Calculated properties

Calculations on a freestanding sheet of AsNbO₄ (space group P1̄) (1 layer) with HSE06+D3 yield a mean NN distance of 1.808 Å, a thickness d from the bottommost to the topmost atom of 4.136 Å, a lattice parameter a of 6.412 Å and a lattice parameter b of 7.901 Å. With optPBE-vdW, we obtain for a neutral Mo antisite on the Ga site (Mo_Ga) in CoGaMo (space group I4mm) (27-atom cell) a near-Fermi-level density of states (DOS, window half-width ≈ 0.4 eV) of 0.744 states/eV per atom, a spin polarization P close to the Fermi level of 6.14 % and a largest on-site spin moment of 0.450 Bohr magnetons. Calculations on IrLaSn₃ (space group I4mm) with optB88-vdW (remark: doubtful: it includes the strain energy of another functional's geometry) yield an E_form of -0.38 eV/atom. With r2SCAN, we obtain for HfInPt₄ (space group P2₁/m) a near-Fermi-level density of states (DOS, window half-width ≈ 0.4 eV) of 0.342 states/eV per atom. With HISS, we obtain for CoNi₃Pt₄ (space group P1) a near-Fermi-level density of states (DOS, window half-width ≈ 0.4 eV) of 0.268 states/eV per atom, a spin polarization P close to the Fermi level of -15.78 % and a largest on-site spin moment of 2.388 Bohr magnetons. Calculations on an Al substitutional on Ge (Al_Ge) (site 6 of 8) in Ge₄Si₃ (space group Cm) (1 in 24) with r2SCAN+rVV10 yield a calculated largest Eg near the Fermi energy of 0.574 eV and a calculated E_gap (HOMO-LUMO) of 0.000 eV. Calculations on the AlIr₂Zn(110) surface (space group Fm3̄m) (8.5 Å film) with HISS+SOC (remark: doubtful: it includes the strain energy of another functional's geometry) yield a γ_surf of 2.52 J/m2. With PBEsol, we obtain for the MgMnPd₆(100) surface (space group I4mm) (3.9 Å film) a γ_surf of 1.80 J/m2. Calculations on a Ta substitutional on Hf (Ta_Hf) (8-fold site) in Hf₅In₃ (space group P6₃/mcm) (1 in 20) with BLYP yield a near-Fermi-level density of states (DOS, window half-width ≈ 0.4 eV) of 0.867 states/eV per atom. With r2SCAN, we obtain for BiCaLi (space group Pnma) a calculated minimum direct energy gap of 0.927 eV. With r2SCAN+rVV10, we obtain for MoWCl6Br2 (space group Imm2) an average distance between Mo and its 7 nearest neighbours of 2.472 Å. With WC, we obtain for the (111) surface of Pd6Zn2B (space group Fm-3m) (13.7 Å film) (remark: doubtful: it includes the strain energy of another functional's geometry) a γ_surf of 1.61 J/m2. Calculations on the Ca₃Ga₄Ni₂(010) surface (space group C2/m) (8.6 Å film) with HSE06 yield a work function Φ of 3.38 eV. Calculations on the Ca₂P₃Pd₂Pt₂(100) surface (space group I4̄m2) (6.1 Å film) with HSE06 (remark: doubtful) yield a near-Fermi-level density of states (DOS, window half-width ≈ 0.2 eV) of 0.307 states/eV per atom. Calculations on a neutral Mo-site vacancy (V_Mo) (site 3 of 5) in Mo₁₁W (space group Immm) (24-atom cell) with HSEsol yield a near-Fermi-level density of states (DOS, window half-width ≈ 0.4 eV) of 0.529 states/eV per atom. Calculations on a Ge substitutional on Ni (Ge_Ni) in CrB-type BNi (1 in 12) with r2SCAN yield an energy of substitution of 4.26 eV.